First-principles data

compound; space group; case; functional; remark; electron effective mass m* [mₑ]
BaSr2Cd3O6; C2; -; PBEsol; -; 0.36
KIrTe2; P-3m1; -; PBEsol; -; 0.27
HgMg2S3; P3m1; -; r2SCAN+rVV10; -; 0.19
Cs2LiYI6; Fm-3m; +2% uniaxial strain along [110]; TASK; doubtful; 1.26
thallium nitrite; P3121; -1.2% biaxial strain in the (0001) plane; SG4; -; 0.99
Sr5N2Se2; C2/m; -; LDA; -; 0.21
yttrium oxyorthogermanate; C2/c; -; PBEsol; -; 0.46
Mg2ZnGeO4; C2/m; -; WC; -; 0.75
Cs6TeSO8F2; F-43m; +1.5% biaxial strain in the (111) plane; PBEsol; -; 0.89
BeGePSb; Cc; -; r2SCAN; -; 0.30
LaTlS2; R-3m; -; PBEsol; -; 1.07
Li2GeSe3; Imm2; -; r2SCAN; -; 0.36
CuNbO3; C2/m; +1% uniaxial strain along [001]; r2SCAN; doubtful; 2.15
GaAl4N2As3; I-4m2; -; SG4; -; 0.16
Si2HCl5; P21/c; at 0.5 GPa; HSEsol; -; 1.91
ordered Al0.5In0.5SiTe3; P312; -; mBJ; -; 0.33
cubic pyrochlore calcium pyrotantalate; -; +2% biaxial strain in the (001) plane, other dimensions held; HSE06; -; 0.72
Sb2STe2; Cm; -; rev-vdW-DF2; -; 0.27
Si4H8N2S2; C2/c; -; HSE06; -; 1.17
C5H5Cl3Ti; P21/m; at 1 GPa; r2SCAN+D3(BJ); -; 4.27
GeMgSe2; Cmc21; -; HSE12s; doubtful; 0.16
Mg2VO3; Immm; +2% uniaxial strain along [010], other dimensions held; PBEsol; -; 0.38
HP1-SiS2; P21/c; -1.2% uniaxial strain along [001]; BEEF-vdW; doubtful; 0.92
alpha-SrSiO3; C2/c; -1% biaxial strain in the (010) plane; r2SCAN; -; 0.47